Calculated properties

Formula, Space group, System, Functional, Remark, Surface formation energy [J m-2]
protactinium osmium boride (PaOs3B), "Pm-3m, No. 221", (111) facet, r2SCAN, -, 2.54
ordered Cs2Te1.5S1.5 (010) surface, "P21, No. 4", -, r2SCAN+rVV10, may be polar, 0.29
Nb5MoNiCuB6 (114) surface, "Cm, No. 8", no spin, r2SCAN, -, 3.05
GeB2As4O11, C2, (401) surface, r2SCAN, perhaps lowered by a distortion, 0.41
gallium zirconium oxide (Ga4Zr3O12), "C2/m, No. 12", (20-1) facet, r2SCAN, -, 1.14
niobium rhenium nickel boride (Nb5ReNi2B6), "Amm2, No. 38", "(102) facet, no spin", r2SCAN, -, 3.31
TlHg3Cd3GeAs3S12 (10-11) surface, "R3, No. 146", -, r2SCAN+rVV10, may be polar, 0.57
intermetallic MgPtBe2 (021) surface, "Cmcm, No. 63", -, PBEsol, -, 1.37
intermetallic Ta5GaSn2 (211) surface, "I4/mcm, No. 140", -, r2SCAN, -, 2.08
ordered Ge0.5Si0.5C (10-10) surface, "P3m1, No. 156", -, r2SCAN, -, 2.29
potassium scandium molybdenum oxide (KScMo3O8), "P63mc, No. 186", (0001) facet, r2SCAN+U, -, 0.25
BaLaNb2O3N3 (100) surface, "P1, No. 1", -, r2SCAN, -, 1.24
wurtzite ZnO, P63mc, (10-10) surface, r2SCAN, -, 1.11
LiAl(CN2)2 (211) surface, "I-42d, No. 122", -, r2SCAN, may be polar, 0.70
platinum tin oxide (Pt2SnO6), "P21/c, No. 14", (11-1) facet, r2SCAN, -, 1.43
cesium rhodium telluride (CsRhTe2), "P63/mmc, No. 194", (10-13) facet, r2SCAN+rVV10, may be polar, 0.51
CaPbLuTaO6 (10-2) surface, "P21, No. 4", -, r2SCAN, -, 1.18
Ag2ZnSnTeS3 (010) surface, "Cm, No. 8", -, r2SCAN+rVV10, -, 0.55
L12 ZrIr3, Pm-3m, (110) surface, r2SCAN+rVV10, -, 3.30
tantalum nickel germanide (TaNiGe), "Pnma, No. 62", "(210) facet, no spin", r2SCAN, -, 1.97
Cd2SiAs4, I-4, (110) surface, r2SCAN, perhaps lowered by a distortion, 0.21
zinc aluminum tin nitride (ZnAl2SnN4), "Pc, No. 7", (210) facet, r2SCAN, may be polar, 2.04
FeCoSi2, P21, (110) surface, r2SCAN, -, 2.23
perovskite SrMoO3 (211) surface, "Pm-3m, No. 221", -, r2SCAN, -, 1.54